## α-LiAlO2 (space group R-3m), electrons
r2SCAN + SOC results
thermopower at 900 K for a doping level of 1e+18 cm⁻³: -557 uV/K
thermopower at 900 K for a doping level of 1e+19 cm⁻³: -360 uV/K
thermopower at 900 K for a doping level of 1e+20 cm⁻³: -175 uV/K

## Li4P2S6 (space group P-3m1), electrons
HSE06 + SOC results
thermopower at 600 K for a doping level of 1e+18 cm⁻³: -653 uV/K
thermopower at 600 K for a doping level of 1e+19 cm⁻³: -455 uV/K
thermopower at 600 K for a doping level of 1e+20 cm⁻³: -263 uV/K
thermopower at 600 K for a doping level of 1e+21 cm⁻³: -101 uV/K

## C3 Ca3 Se1 (space group No. 1)
r2SCAN results
frequency of the highest phonon mode: 1735 cm-1
highest zone-centre LO frequency: 1735 cm-1
phonon band center: 360 cm-1
Debye temperature θ$_{D}$ from the average phonon frequency: 691 K
largest phonon band gap: 481 cm-1
zero-point vibrational energy: 67.0 meV per atom

## As1 N1 Sr3 (space group No. 62), at 300 K
r2SCAN+rVV10 results
κ$_{lat}$ (a axis): 1.6 W/(m K)
lattice thermal conductivity κ$_{l}$ in the b direction: 1.9 W/(m K)
κ$_{L}$ along c: 1.7 W/(m K)

## strontium gallium nitride (Sr$_{3}$Ga$_{3}$N$_{5}$) (space group No. 2), at 600 K
r2SCAN results
median mean free path of heat-carrying phonons: 33 nm
median v$_{g}$ of heat-carrying phonons: 2.9 km/s
median τ of heat-carrying phonons: 9.1 ps

## scheelite-type AgTcO$_{4}$
r2SCAN results
root mean square atomic displacement (Ag, ∥ c, 298 K): 0.132 Å
rms vibrational amplitude of silver in a direction perpendicular to c at 298 K: 0.136 Å
root mean square atomic displacement (Tc, ∥ c, 298 K): 0.122 Å
rms vibrational amplitude of technetium in a direction perpendicular to c at 298 K: 0.107 Å
root mean square atomic displacement (O, ∥ c, 298 K): 0.147 Å
rms vibrational amplitude of oxygen in a direction perpendicular to c at 298 K: 0.133 Å

## O3-NaScO2 (space group R-3m)
r2SCAN results
remark: without LO-TO splitting
maximum zone-center phonon frequency (no LO-TO splitting): 542 cm-1

## cubic perovskite BaNbO$_{3}$, at 600 K
r2SCAN results
median mean free path of heat-carrying phonons: 8.3 nm
median v$_{g}$ of heat-carrying phonons: 3.2 km/s
median τ of heat-carrying phonons: 4.3 ps

## Ag2S (space group Cmcm), electrons
HSE06 + SOC results
thermopower at room temperature for a doping level of 1e+18 cm⁻³: -401 uV/K
thermopower at room temperature for a doping level of 1e+19 cm⁻³: -212 uV/K
thermopower at room temperature for a doping level of 1e+20 cm⁻³: -74 uV/K
thermopower at room temperature for a doping level of 1e+21 cm⁻³: -38 uV/K

## copper chromium selenide (CuCr$_{5}$Se$_{8}$) (space group No. 216), at 300 K
r2SCAN results
median mean free path of heat-carrying phonons: 53 nm
median v$_{g}$ of heat-carrying phonons: 2.2 km/s
median τ of heat-carrying phonons: 22 ps

## alpha-Ti$_{3}$AlC$_{2}$, C 1s core level, reference: graphite, in space group 194
r2SCAN results
electron binding energy with the Fermi level taken as zero: 281.57 eV
XPS chemical shift: -2.83 eV
initial-state component of the XPS chemical shift: -1.61 eV
core-level shift due to final-state effects: -1.23 eV

## Fe3 O3 Se2 Sr2 (space group No. 55)
r2SCAN results
RMS atomic displacement (O, a axis, 298 K): 0.093 Å
root-mean-square displacement of oxygen atoms along b at 298 K: 0.109 Å
root mean square atomic displacement (O, ∥ c, 298 K): 0.081 Å
RMS atomic displacement (Se, a axis, 298 K): 0.090 Å
root-mean-square displacement of selenium atoms along b at 298 K: 0.087 Å
root mean square atomic displacement (Se, ∥ c, 298 K): 0.080 Å

## barium neodymium palladium oxide (BaNd$_{2}$PdO$_{5}$) (space group No. 127), at 300 K
r2SCAN results
wavenumber below which vibrational modes carry 50% of the heat current: 59 cm-1
wavenumber below which vibrational modes carry 90% of the heat current: 273 cm-1

## β-LiSn
r2SCAN results
temperature coefficient of resistivity at room temperature: 0.35 % per K
electrical resistivity at 77 K: 4.0 uOhm cm
8 nm wire resistivity at room temperature along the best of three axes: 45 uOhm cm
current-weighted MFP at room temperature: 10 nm
transport relaxation time τ$_{tr}$ (Drude model, 300 K): 9.7 fs
electronic thermal conductivity from the Wiedemann–Franz law at room temperature: 34 W/(m K)

## As1 P1 Sn1 Zn1 (space group No. 24), n-type conduction
r2SCAN + SOC results
remark: The undoped crystal's own electrons and holes change the coefficient by 10 μV/K or more up to 10¹⁸ per cm³ at 900 K, and the second set's often at heavier doping and lower temperature too. Those values hang on the gap, and on giving electrons and holes the same relaxation time. r2SCAN usually makes a gap too narrow. HSE06 gives these bands a gap of 1.13 eV
largest ratio of power factor to scattering time at room temperature with a thermopower of at least 100 μV/K in magnitude: 0.92 ×10¹⁰ W/(m K² s)

## Ge1 P3 (space group No. 166), holes
r2SCAN + SOC results
remark: The undoped crystal's own electrons and holes change the coefficient by 10 μV/K or more up to 10²¹ per cm³ at 300 K, up to 10²¹ at 600 K and up to 10²¹ at 900 K, and the second set's often at heavier doping and lower temperature too. Those values hang on the overlap, and on giving electrons and holes the same relaxation time. r2SCAN can close a real gap. HSE06 gives these bands no gap
thermopower at 600 K for a doping level of 1e+18 cm⁻³: 6 uV/K
thermopower at 600 K for a doping level of 1e+19 cm⁻³: 6 uV/K
thermopower at 600 K for a doping level of 1e+20 cm⁻³: 6 uV/K
thermopower at 600 K for a doping level of 1e+21 cm⁻³: 5 uV/K